{"formula": "amorphous phase of In-Ga-Zn-O with 1:1:2 cation stoichiometry", "case": "Zn atom (neighbours O at 1.87, 1.90 and 1.96 Å; nearest metal In at 2.80 Å; 2.21 Å from the defect) at an O vacancy with one H 3.1 Å away (charge 0; as H on metal; the missing O was bonded to 2 Ga and 1 Zn; the metals nearest to the vacant site are In at 1.9 Å, Zn at 2.2 Å, Ga at 2.7 Å, In at 3.0 Å and Ga at 3.1 Å)", "xc": "LAK on r2SCAN geometries", "remark": "a learned potential made the glass; it may ionize in a larger cell; this form is never the stable one in HSE06", "s-orbital spin population in the atom's PAW sphere [electrons]": 0.011, "p-electron spin moment of the atom within its PAW sphere [electrons]": 0.017, "on-site d spin population (PAW sphere) [electrons]": 0.013}
{"formula": "bare Ge(100) p(2×2) surface with tilted dimers", "case": "C atom (bonded to H and 2 C; C-C 1.36 to 1.48 Å) of intact adsorbed Pt(MeCp)Me3, surface concentration Γ = 0.78 nm⁻²", "xc": "PBEsol ΔSCF on r2SCAN+rVV10 geometries", "remark": "not checked against measurements; partly dissociated, with a bond stretched by over 18%; at best metastable, as a reacted form is lower; less sure, as electrons probably drifted into a level that the hole pulls down", "core-level C 1s binding-energy shift (relative to C bonded to H, 2 C and Pt in gaseous Pt(MeCp)Me3, 1.43, 1.43 and 2.33 Å from its heavy neighbours) [eV]": -1.23}
{"formula": "HCl* on Al-terminated Ni2Al3(10-11)", "xc": "optB88-vdW//rev-vdW-DF2", "remark": "the same calculation in rev-vdW-DF2 missed its lab check on binding energies; some starts fell apart, so it may be short-lived", "harmonic ΔG_ads at 200 °C, 10 Pa [eV]": 0.65, "harmonic ΔG_ads at 300 °C, 10 Pa [eV]": 0.84, "harmonic ΔG_ads at 400 °C, 10 Pa [eV]": 1.03}
{"formula": "HfF4(100) slab with one more HfF4 unit", "case": "reaction Hf(HCOO)4* → Hf(HCOO)4(g) at the added Hf atom (originally bonded to 6 F), 1.52 nm² supercell", "xc": "r2SCAN+rVV10", "remark": "not checked against measurements", "desorption energy of the etching product [eV]": 3.76}
{"formula": "nitrogen dangling bond with two Ga neighbours and one Al neighbour plus an added F atom, near the interface of Si3N4 grown on the polar faces of Al0.25Ga0.75N", "case": "d = 1.1 Å into Al0.25Ga0.75N, interface 2: N-polar Al0.25Ga0.75N(000-1)/Si3N4", "xc": "r2SCAN", "remark": "one site in one model; a metastable level in HSE06; a lower structure may be missing; the carrier is trapped on other atoms nearby; the same calculation in HSE06 missed its lab check", "defect transition level (+1/0) above EV of Al0.25Ga0.75N [eV]": 0.88}
{"formula": "hydroxylated bixbyite In2O3(111), with 3.4 bridging OH per nm²", "case": "etch step *In + *OH + HBr(g) → *In-Br + H2O(g) (HBr turning OH into H2O), 1.78 nm² cell", "xc": "RPBE//r2SCAN+rVV10", "remark": "not checked against measurements; a better way to the gas may need less", "desorption energy E_des of the volatile product [eV]": 0.55}
{"formula": "MoO2Cl2 adsorbed on hydroxylated m-ZrO2(001), 7.5 bridging OH nm⁻²", "case": "coverage 0.93 × 10¹⁴ cm⁻², molecular state", "xc": "HSE06-D3//r2SCAN+rVV10", "remark": "not checked against measurements; partly dissociated, with a bond stretched by over 18%; distant slab atoms move, so it may depend on the cell's size", "ΔE_ads (negative means binding) [eV]": -2.10}
{"formula": "aqueous cleavage of the Si-O bond of Si(CH=CH2)(CH3)2-OSiH3 (a cluster model of a silylated oxide or low-k film) by acid hydrolysis with H3O⁺", "case": "1 M etchant, +3 explicit H2O, direct reaction, no adduct formed", "xc": "B3LYP-D4/C-PCM", "remark": "this method missed its lab check; probably too high, as the hydronium must stay beside the bond", "free energy difference at 25 °C between the two points that fix the ωB97M-V barrier (upper minus lower) [kJ/mol]": 97.8}
{"formula": "reaction Co(Me-amd)2* → Co(CH3NC(CH3)NCH2)(Me-amd)* + H* on Co/Si-terminated CoSi(100) precovered with 2.6 N(CH3)2 per nm²", "case": "1.56 nm² cell, Me-amd: N,N'-dimethylacetamidinate", "xc": "optB88-vdW//rev-vdW-DF2", "remark": "the same calculation in rev-vdW-DF2 missed its lab check on clean surfaces' barriers; the clean surface was searched harder than the layer; it binds differently on the clean surface", "ΔETS relative to the clean surface (gas-phase reference for both) [eV]": 2.37}
{"formula": "bare bixbyite Y2O3(111) surface", "case": "reaction Y* + 3 HCl(g) + 2 NH3(g) → Y vacancy holding 3 H + YCl3(NH3)2(g) at a top Y atom (originally bonded to 5 O), 1.94 nm² supercell", "xc": "r2SCAN+rVV10", "remark": "not checked against measurements", "overall reaction energy per atom removed [eV]": -2.97}
{"formula": "N_O in amorphous Ga-Zn oxide (Ga:Zn = 1:1)", "case": "O site, originally CN = 3 with r(O–Ga) = 1.86, 1.87 Å and r(O–Zn) = 1.93 Å", "xc": "HSE06", "remark": "a learned potential made the glass; not checked against measurements, and a related check on crystals missed; the RPA puts such levels lower in energy; one site in one model", "(-/+) defect level below the bottom of the conduction band [eV]": 1.69}
{"formula": "gallium nitride (GaN)", "case": "Ga_i–P_N complex, M_tot = 0 μ_B at q = +3, M_tot = 1 μ_B at q = +2, metastable state at q = +2", "xc": "r2SCAN", "remark": "one charge is never the lowest (negative U); this method missed its lab check", "(2+/3+) defect level above the top of the valence band [eV]": 1.60, "(2+/3+) defect level below the bottom of the conduction band [eV]": 0.77}
{"formula": "clean AlN(10-10) surface after uptake of 8.6 Cl atoms/nm²", "case": "reaction 1/2 Cl2(g) → Cl(surface), 0.93 nm² supercell", "xc": "r2SCAN+rVV10", "remark": "not checked against measurements; a rebuilt layer, which a real surface needn't reach", "mean ΔE_rxn from zero up to this coverage [eV]": -1.98, "incremental reaction energy, averaged from 6.5 per nm² up to this coverage [eV]": -0.86}
{"formula": "a-In-Ga-O (cation ratio In:Ga = 1:5)", "case": "O atom (bonded to 2 In and 2 Ga; 2.49 Å from the defect) at an O vacancy (charge 0; the missing O was bonded to 4 Ga; nearest metals Ga at 1.5 Å, Ga at 2.0 Å, Ga at 2.3 Å, Ga at 2.4 Å and Ga at 3.3 Å)", "xc": "r2SCAN", "remark": "such values missed their lab check; a learned potential made the glass", "¹⁷O C_Q [MHz]": -3.28, "asymmetry parameter of the nuclear quadrupole interaction": 0.84}
{"formula": "MgSiO3 with an amorphous structure", "case": "one Kr atom, at one cell's bottleneck, in a ring of 2 Mg, 3 Si and 5 O atoms, centred 1.69 Å from the nearest atom of the undisturbed glass, closest contact Kr to O 2.57 Å", "xc": "rev-vdW-DF2 on r2SCAN+rVV10 geometries", "remark": "not checked against measurements; a learned potential made the glass; bonds of the glass change; counted from a lower form of the glass", "permeation barrier (highest point on the lowest-barrier path through the glass, relative to the free gas) [eV]": 4.05, "diffusion barrier (highest point on the lowest-barrier path through the glass, relative to the lowest-energy site) [eV]": 3.91}
{"formula": "amorphous SiO2 with 4.1 OH per nm²", "case": "band of the C-C stretch of CH3 bonded to C (mixed with the N-C stretch of CH2 bonded to C and N; the lower in wavenumber of 2 such; one mode per cell) at the reacting site after the step (O)2Hf(NEtMe)2* + H2O → (O)2Hf(NEtMe)(OH)* + HNEtMe (earlier: Hf(NEtMe)4 binds at O-H and loses NEtMe as HNEtMe, then the grafted group loses NEtMe as HNEtMe to another O-H), 1.5 nm² cell", "xc": "r2SCAN+rVV10", "remark": "one small patch, and a learned potential made the glass; the product may have lower forms", "mean bond length ⟨r⟩ of the stretching bonds [angstrom]": 1.524, "Cartesian interatomic force constant along the bond [eV/Å²]": 17.8, "proportion of the band due to the named motion [%]": 27}
{"formula": "amorphous phase of In-Ga-Zn-O with 2:1:2 cation stoichiometry", "case": "In atom (bonded to 5 O; 3.56 Å from the defect) at an O vacancy holding one H (charge -1; as H on metal; the missing O was bonded to 1 Ga and 3 Zn; nearest metals Zn at 1.7 Å, Ga at 2.1 Å, Zn at 2.5 Å, Zn at 2.8 Å and In at 2.8 Å)", "xc": "LAK on r2SCAN geometries", "remark": "such values missed their lab check, which had only other elements; a learned potential made the glass; it may ionize in a larger cell; metals trap two of the electrons, and in HSE06 such forms are almost never as stable as charge +1; the sign means little, as η is near 1", "¹¹⁵In quadrupolar coupling constant C_Q [MHz]": -94}
{"formula": "Ruddlesden-Popper Ba5Ti4O13", "case": "stress-free, space group Fmm2, the ideal Ruddlesden-Popper cell's axes a ≤ b, single domain at 0 K and fixed strain", "xc": "PBEsol", "remark": "the same calculation in r2SCAN+rVV10 missed its lab check; seems to include a switch that may be irreversible; the cell is polar, so this may be a frozen ferroelectric's response", "ΔD/(ε0 ΔE) along b between E = ±1 MV/cm": 152, "polarisation response to a 1 MV/cm field along b, in the less polarisable sense [μC/cm²]": 3.96, "Wst (1 MV/cm, E ∥ b, stiffer sense) [J/cm³]": 1.87, "electric-field-induced polarisation under 1 MV/cm in the more polarisable sense of the b axis [μC/cm²]": 22.84, "energy storage density at 1 MV/cm along b, in the softer direction [J/cm³]": 8.97}
{"formula": "Nb_6 on O-terminated TiN(111), O filling every site of the next N layer", "case": "not reacted with the substrate", "xc": "r2SCAN+rVV10", "remark": "this method missed its lab check; a larger cell may hold a lower, longer shape; an idealized termination", "total energy difference, heaped or upright configuration minus flat-lying configuration [eV]": -1.38}
{"formula": "Si–Ge bond cleavage in Si(GeH3)(OH)2-GeH3 (a cluster model of SiGe) by F⁻ in aqueous solution", "case": "etchant at 1 mol/L, no additional explicit waters, associative path", "xc": "LC-ωPBE-D3(BJ)/SMD//B3LYP-D4", "remark": "this method missed its lab check; with so few waters the separated reactants lie too high, so the etchant seems too reactive", "complexation free energy at 25 °C (reactant complex minus separated reactants) [kJ/mol]": -35.7, "relative Gibbs energy of TS1 (Si-F formation, 25 °C, separated reactants taken as zero) [kJ/mol]": -11.1, "ΔG for forming the first intermediate, an adduct, from the separate reactants at 25 °C [kJ/mol]": -42.0, "G(INT2) − G(separated reactants) at 25 °C (bond broken, new group on the center) [kJ/mol]": -47.1, "ΔG(TS3, H transfer) vs. separated reactants at 25 °C [kJ/mol]": -36.7, "G_rel of the product complex (25 °C, reference: infinitely separated reactants) [kJ/mol]": -111.3}
{"formula": "bare Ti(0001)", "case": "surface Ti atom (bonded to 9 Ti, and to F, O and 2 C of the adsorbate; 0.1 Å above the adsorbate-free surface's top heavy atom) beside reacted hexafluoroacetylacetone (enol) (split into C5HF4O2 (on Ti), 2 × F (on Ti) and H (on Ti)), coverage 0.84 per nm²", "xc": "r2SCAN on r2SCAN+rVV10 geometries", "remark": "other products may be lower", "Ti Bader charge (ground state) [e]": 0.65, "Q_Bader of Ti (final state, incl. core-hole charge) [e]": -0.07}
{"formula": "the gas-phase abstraction NbI5 + SiH3 → NbI4 + SiH3I", "xc": "ωB97X-D3(BJ)", "entropy change of the reaction at 298 K and 1 bar [J/(mol K)]": 4.6}
{"formula": "monolayer of Ga2S2Se adopting the α-In2Se3 structure, layer sequence S–Ga–Se–Ga–S from top to bottom", "case": "relaxed from a polar start, tetrahedral metal below and octahedral metal above", "xc": "r2SCAN+rVV10", "remark": "not checked against measurements", "top of the valence band at 0.16 of the distance from Γ to M referred to the vacuum level above [eV]": -6.509, "E_CBM at Γ w.r.t. the vacuum above the top surface [eV]": -5.104}
{"formula": "MgAl2O4 with an amorphous structure", "case": "one He atom, at one cell's bottleneck, in a ring of 3 Al, 1 Mg and 4 O atoms, centred 1.68 Å from the nearest atom of the undisturbed glass, closest contact He to Al 1.93 Å, at the transition state", "xc": "r2SCAN+rVV10", "remark": "a learned potential made the glass", "maximum guest harmonic frequency in the frozen-host approximation [cm-1]": 830, "ω_harm of the guest (2nd highest mode, fixed host) [cm-1]": 580}
{"formula": "Ru2Al3", "sg": "I4/mmm", "case": "dissolved Mn, rich limits set by the pure elements or spontaneous vacancies, ignoring other compounds", "xc": "RPBE on r2SCAN geometries", "remark": "the same calculation in r2SCAN missed its lab check; this route is in doubt", "Ru-rich equilibrium activation enthalpy of diffusion via V_Ru, with its most stable site as the zero of energy [eV]": 6.31, "Ru-rich equilibrium activation enthalpy of diffusion via V_Al, with its most stable site as the zero of energy [eV]": 2.55, "Al-rich equilibrium activation enthalpy of diffusion via V_Ru, with its most stable site as the zero of energy [eV]": 3.61, "Al-rich equilibrium activation enthalpy of diffusion via V_Al, with its most stable site as the zero of energy [eV]": 5.47}
{"formula": "amorphous phase of In-Ga-Zn-O with 4:1:1 cation stoichiometry", "case": "O atom (neighbours In at 2.09 Å (which has 4 O), In at 2.14 Å (5 O), In at 2.19 Å (5 O), In at 2.29 Å (6 O); 2.28 Å from the defect) at an O vacancy (charge +2; the missing O was bonded to 4 In; nearest metals In at 2.2 Å, In at 2.4 Å, In at 2.5 Å, In at 2.7 Å and In at 3.6 Å)", "xc": "r2SCAN", "remark": "not checked against measurements; a learned potential made the glass; without the cell's charged background, about 0.2 eV higher per unit of positive charge; with the core hole its sign may differ", "initial-state O 1s core-level binding energy shift relative to the O average in the defect-free film [eV]": 1.06, "defect-induced initial-state shift in the O 1s binding energy of the same atom [eV]": 0.92}
{"formula": "zinc-blende Si0.5Ge0.5", "case": "Zn_Si, an ordered alloy, charge 0, spin 1, about C3v symmetry, nucleus: Si with 4 Ge at 2.40 to 2.41 Å, 2.4 Å from the atom with the most spin, mean of 6 alike", "xc": "DD-PBE0 on HSE06 geometries", "remark": "probably depends on the cell's size; the isotropic part lacks core polarization", "isotropic hyperfine interaction with the ²⁹Si nucleus [MHz]": -1.12, "axial spin-dipolar term b of the ²⁹Si A-tensor (A∥ = a_iso + 2b) [MHz]": -1.82}
{"formula": "rhombohedral YOF", "sg": "R-3m", "case": "interstitial Cr, with the pure elements as reservoirs", "xc": "r2SCAN with HSE06 band edges", "remark": "a lower state may be missing; not checked against measurements", "defect formation energy at mid-gap [eV]": 3.02, "favoured charge state with the Fermi energy at the middle of the band gap [e]": 2}
{"formula": "reaction Ru(Me-amd)2(CO)2* → Ru(CH3NC(CH3)NCH2)(Me-amd)(CO)2* + H* on Ru(10-15) precovered with 11.8 H per nm²", "case": "1.69 nm² cell, Me-amd: N,N'-dimethylacetamidinate", "xc": "optB88-vdW//rev-vdW-DF2", "remark": "the same calculation in rev-vdW-DF2 missed its lab check on clean surfaces' barriers; an adsorbed state may be short-lived", "forward activation barrier from the adsorbed reactant [eV]": 0.94}
{"formula": "carbon-doped oxide (SiCOH) with one CH3 for every three Si (amorphous Si30C10O55H30 model)", "case": "reaction Si-O + H2S → Si-SH + H-O of one molecule with one Si-O bond, for a single site chosen for its low-energy product, bond length 1.63 Å, the Si under attack bound to 3 O and 1 C and the departing O to 2 Si at 151° to that bond", "xc": "r2SCAN on r2SCAN+rVV10 geometries", "remark": "the same calculation in r2SCAN+rVV10 missed its lab check on reaction energies; the glass is a bond-switching model", "ΔE_rxn (vs. free molecule + empty glass, negative = favourable) [eV]": 0.19}
{"formula": "cleavage reaction N2H4(a) → 2 NH2(a) on the NH-covered Rh(211) facet (9.4 NH per square nanometre)", "case": "supercell area of 1.07 nm²", "xc": "harmonic transition-state theory on RPBE//rev-vdW-DF2", "remark": "the barrier may be too high, as the path starts above the reactants' lowest state; the layer rearranges into a higher form than its reference, and a lower one may exist; any barrier to entering the layer is left out", "log10 of the reactive sticking coefficient at 300 °C, neglecting site blocking by the layer": -13.3}
{"formula": "gaseous GaClI", "case": "name: chloroiodogallium", "xc": "binary-encounter-Bethe (BEB) theory on Hartree-Fock orbitals with an ωB97M-V threshold", "remark": "this method missed its lab check", "total electron ionization (EI) cross-section maximum [Å²]": 11.2}